Computed values

- O vacancy with 2 F atoms added near the interface between amorphous Al2O3 and β-Ga2O3(-201), 1.1 Å into the β-Ga2O3 from interface 1: HSE (remark: one site in one model; not checked against measurements) energy required to remove 2 F as free atoms, with the charge staying at 0 7.10 eV, binding energy (positive if bound) relative to 2 free F atoms (Fermi level at the CBM of β-Ga2O3) 7.10 eV
- N-vacancy–2F complex near the interface of an Al2SiO5 overlayer on GaN(0001), 1.5 Å into the GaN from interface 1, the Ga face, (0001), of GaN against Al2SiO5: HISS (remark: one site in one model; the defect moves or rebonds away from this site; includes a wider rearrangement of the stack; not checked against measurements) binding energy of 2 F atoms with respect to free atoms, positive for bound, Fermi level at the GaN valence-band edge 3.46 eV, binding energy relative to 2 atomic F (positive if bound), Fermi level at the center of the GaN bandgap 7.52 eV